DFT results

ωB97M-V/SMD//B3LYP-D4 gives Si-H bond cleavage in SiH2(SiH3)-H (Si cluster model) by aqueous HF (direct reaction in 1 M etchant without forming an adduct, 3 extra explicit solvent waters) (remark: this method missed its lab check) an electronic energy of the reactant complex relative to the separated reactants of -14.0 kJ/mol, an electronic energy of the transition state relative to the separated reactants (Si-F forms, Si-H breaks and 4 H transfers) of 45.2 kJ/mol and an electronic energy of the product complex relative to the separated reactants of -66.3 kJ/mol.

DFT (PBEsol) gives a single Mo adatom on the Al(100) surface (remark: the same calculation in r2SCAN+rVV10 missed its lab check on barriers; the adatom is metastable, as it's lower once it enters or rearranges the surface; functionals disagree on its spin) a barrier for exchange with a surface atom of 0.097 eV.

rev-vdW-DF2 on r²SCAN+rVV10 geometries predicts that one Co atom on free-standing monolayer 1H-WSe2 with a vacancy of one W and all its six Se neighbours (remark: the same calculation in r2SCAN+rVV10 missed its lab check; the empty opening is metastable) has a binding energy (at its deepest site, against the free atom, positive if bound) of 4.99 eV and an energy relative to an adatom on the pristine sheet (at its deepest site) of -2.92 eV.

r²SCAN+rVV10 predicts that wurtzite ZnO with Mg on 16.7% of the cation sites ((0001) film at -1% biaxial strain, one quasi-random Zn40Mg8O48 cell, single domain) (remark: this method missed its lab check) has a piezoelectric constant d33,f of a clamped film (along its normal) of 5.31 pm/V.

rev-vdW-DF2 on r²SCAN+rVV10 geometries predicts that the reaction Si-O + H2 → Si-H + H-O of one molecule with one Si-O bond in amorphous Si36O75H6 cell representing SiO2 with one OH per six silicon atoms (one bond chosen for product stability, 1.63 Å long, coordination 4 O at the attacked Si and 2 Si at the leaving O, angle at that O 125°) (remark: barely checked against measurements; the glass is a bond-switching model; probably about 0.2 eV too low, to judge by coupled cluster on molecules) has a transition-state energy (relative to the free gas and the empty glass) of 2.47 eV and an activation barrier (from the molecule's lowest state beside the bond) of 2.22 eV.

r²SCAN+rVV10 predicts that the reaction O-H* + B(OEt)3 → O-B(OEt)2* + EtOH (first ligand exchange) on α-cristobalite SiO2(101) with single silanols (one OH per surface Si) at 4.9 per nm² (1.63 nm² surface cell) has a length of the new B-O bond in the product of 1.36 Å.

r²SCAN+rVV10 gives AlHMe2 adsorbed on TiN(111), with a full layer of NH in the places of the next N (undissociated, 1.08 molecules/nm²) (remark: an idealized termination; at best metastable, as a reacted form is lower in r2SCAN+rVV10) a shortest bond from adsorbate Al to surface N of 2.01 Å, a largest change in Al-C bond length on adsorption of 0.049 Å and a largest change in Al-H bond length on adsorption of 0.041 Å.

optB88-vdW//rev-vdW-DF2 gives the Mo(110) surface reaction C2(ad) → 2 C(ad) (remark: not checked against measurements) a reaction energy (each species adsorbed separately) of 0.21 eV.